Simulation summary

Within r2SCAN+rVV10, Na₃PaI₆Br₂ (C2/m) is found to have a computed Eg (direct) of 1.44 eV and a bandgap calculated with spin–orbit coupling (SOC) of 1.22 eV.
AuSiF₆ (P-1) was studied in HSE06, where its computed Eg (direct) equals 3.24 eV and its bandgap calculated with spin–orbit coupling (SOC) equals 3.11 eV.
Within HSE06, MgGeTe₂ (R-3m) is found to have a computed Eg (direct) of 1.74 eV, a bandgap calculated with spin–orbit coupling (SOC) of 0.55 eV and a computed lowest direct energy gap with spin–orbit effects of 1.64 eV.
Within HSE06, GdCrBr₆ (C2) is found to have a computed Eg (direct) of 3.26 eV.
Within HSE06, C21H15NS2 (P-1) is found to have a computed Eg (direct) of 2.81 eV and a bandgap calculated with spin–orbit coupling (SOC) of 2.72 eV.
Ca₂InAlSe₅ (Cmc2₁) was studied in r2SCAN+rVV10, where its computed Eg (direct) equals 1.85 eV.
Within HSE06, Rb5PuO6 (C2/m) is found to have a computed Eg (direct) of 3.48 eV.
Within HSE06, K₃MnO₄ (P2₁3) is found to have a computed Eg (direct) of 3.79 eV.